Calculated properties

The reaction Ta-O + H2S → Ta-SH + H-O of one molecule with one Ta-O bond in glassy Ta2O5 (at one 1.94 Å bond picked for a low product, with the attacked Ta bonded to 6 O, and the leaving O to 2 Ta at an angle of 133° to the bond) was studied in r2SCAN+rVV10 (remark: a learned potential made the glass; other bonds change too), where its zero-point vibrational energy correction for the pre-reactive complex with respect to the separated molecule and glass equals 0.09 eV.

Within r2SCAN+rVV10, the reaction Si-O + CH3OH → Si-OCH3 + H-O of one molecule with one Si-O bond in amorphous organosilicate dielectric (SiCOH) averaging 0.33 methyl groups per silicon atom (simulated as Si30C10O55H30) (at one 1.63 Å bond picked for a low transition state, with the attacked Si bonded to 4 O, and the leaving O to 2 Si at an angle of 126° to the bond) (remark: the glass is a bond-switching model) is found to have a zero-point vibrational energy correction for the pre-reactive complex with respect to the separated molecule and glass of 0.04 eV, a transition-state ΔZPE with respect to the free molecule and the bare glass of -0.05 eV and a zero-point vibrational energy correction to the reaction energy (isolated molecule and bare glass as reactants) of 0.06 eV.

Within r2SCAN+rVV10, the reaction Si-H + HCl → Si-Cl + H2 of one molecule with one Si-H bond in amorphous hydrogenated silicon with 10 at.% hydrogen content (simulated as H12Si108) (at one 1.5 Å bond picked for a low product, with the attacked Si bonded to 1 H and 3 Si, and the leaving H to 1 Si) (remark: a learned potential made the glass; some cells of the glass have a lower form) is found to have a zero-point vibrational energy correction for the pre-reactive complex with respect to the separated molecule and glass of 0.05 eV, a transition-state ΔZPE with respect to the free molecule and the bare glass of 0.00 eV and a ΔE_ZPE for the reaction of the free gas with the empty glass, with the by-product removed to the gas phase of -0.07 eV.

Within r2SCAN+rVV10, the reaction Si-C + H2S → Si-SH + H-C of one molecule with one Si-C bond in non-crystalline SiC hydrogenated to 42 at.% H (cell formula Si40C44H60) (at one 1.86 Å bond picked as typical, with the attacked Si bonded to 1 H and 3 C, and the leaving C to 4 Si at angles of 95°, 104° and 109° to the bond) (remark: the glass is a bond-switching model) is found to have a zero-point vibrational energy correction for the pre-reactive complex with respect to the separated molecule and glass of 0.11 eV, a transition-state ΔZPE with respect to the free molecule and the bare glass of -0.01 eV and a zero-point vibrational energy correction to the reaction energy (isolated molecule and bare glass as reactants) of 0.14 eV.

The reaction Si-O + NH3 → Si-NH2 + H-O of one molecule with one Si-O bond in BSG dielectric containing four boron atoms per 15 silicon atoms (represented by Si30B8O72) (at one 1.61 Å bond picked as typical, with the attacked Si bonded to 4 O, and the leaving O to 2 Si at an angle of 148° to the bond) was studied in r2SCAN+rVV10 (remark: the glass is a bond-switching model), where its zero-point vibrational energy correction for the pre-reactive complex with respect to the separated molecule and glass equals 0.03 eV, its transition-state ΔZPE with respect to the free molecule and the bare glass equals 0.05 eV and its zero-point vibrational energy correction to the reaction energy (isolated molecule and bare glass as reactants) equals 0.09 eV.

The reaction La-O + H2O → La-OH + H-O of one molecule with one La-O bond in amorphous La2O3 (at one 2.45 Å bond picked for a low transition state, with the attacked La bonded to 6 O, and the leaving O to 4 La at angles of 91°, 102° and 152° to the bond) was studied in r2SCAN+rVV10 (remark: a learned potential made the glass; other bonds change too), where its zero-point vibrational energy correction for the pre-reactive complex with respect to the separated molecule and glass equals 0.07 eV.

The reaction Si-O + NH3 → Si-NH2 + H-O of one molecule with one Si-O bond in amorphous ZrSiO4 (at one 1.68 Å bond picked as typical, with the attacked Si bonded to 4 O, and the leaving O to 2 Si and 1 Zr at angles of 87° and 123° to the bond) was studied in r2SCAN+rVV10 (remark: a learned potential made the glass; other bonds change too), where its zero-point vibrational energy correction for the pre-reactive complex with respect to the separated molecule and glass equals 0.17 eV and its zero-point vibrational energy correction to the reaction energy (isolated molecule and bare glass as reactants) equals 0.11 eV.

Within r2SCAN+rVV10, the reaction Si-O + H2S → Si-SH + H-O of one molecule with one Si-O bond in phosphosilicate glass with one P to eight Si (modelled as Si32P4O74) (at one 1.62 Å bond picked for a low transition state, with the attacked Si bonded to 4 O, and the leaving O to 2 Si at an angle of 132° to the bond) (remark: the glass is a bond-switching model) is found to have a zero-point vibrational energy correction for the pre-reactive complex with respect to the separated molecule and glass of 0.09 eV, a transition-state ΔZPE with respect to the free molecule and the bare glass of 0.00 eV and a zero-point vibrational energy correction to the reaction energy (isolated molecule and bare glass as reactants) of 0.14 eV.

Within r2SCAN+rVV10, the reaction Si-O + HBr → Si-Br + H-O of one molecule with one Si-O bond in amorphous La2Si2O7 (at one 1.66 Å bond picked as typical, with the attacked Si bonded to 4 O, and the leaving O to 2 Si at an angle of 118° to the bond) (remark: a learned potential made the glass; other bonds change too) is found to have a zero-point vibrational energy correction for the pre-reactive complex with respect to the separated molecule and glass of 0.08 eV and a zero-point vibrational energy correction to the reaction energy (isolated molecule and bare glass as reactants) of 0.16 eV.

Within r2SCAN+rVV10, the reaction P-O + CH3OH → P-OCH3 + H-O of one molecule with one P-O bond in BPSG with an atomic ratio B:P:Si = 3:2:14 (modeled as Si28B6P4O75) (at one 1.57 Å bond picked as typical, with the attacked P bonded to 4 O, and the leaving O to 1 P and 1 Si at an angle of 163° to the bond) (remark: the glass is a bond-switching model) is found to have a zero-point vibrational energy correction for the pre-reactive complex with respect to the separated molecule and glass of 0.07 eV and a zero-point vibrational energy correction to the reaction energy (isolated molecule and bare glass as reactants) of 0.10 eV.

The reaction Si-Si + HCl → Si-Cl + H-Si of one molecule with one Si-Si bond in a-SiOₓ (x = 1.5, Si44O66 model) (at one 2.37 Å bond picked as typical, with the attacked Si bonded to 3 O and 1 Si, and the leaving Si to 2 O and 2 Si at angles of 99°, 109° and 117° to the bond) was studied in r2SCAN+rVV10 (remark: the glass is a bond-switching model), where its zero-point vibrational energy correction for the pre-reactive complex with respect to the separated molecule and glass equals 0.07 eV and its zero-point vibrational energy correction to the reaction energy (isolated molecule and bare glass as reactants) equals 0.10 eV.

Within r2SCAN+rVV10, the reaction Si-C + HBr → Si-Br + H-C of one molecule with one Si-C bond in hybrid organosilica glass (SiCOH) with CH2 substituted for one in four bridging oxygens (simulation cell Si32C16O48H32) (at one 1.87 Å bond picked for a low transition state, with the attacked Si bonded to 2 O and 2 C, and the leaving C to 2 H and 2 Si at angles of 108°, 108° and 120° to the bond) (remark: the glass is a bond-switching model) is found to have a zero-point vibrational energy correction for the pre-reactive complex with respect to the separated molecule and glass of 0.04 eV and a zero-point vibrational energy correction to the reaction energy (isolated molecule and bare glass as reactants) of 0.18 eV.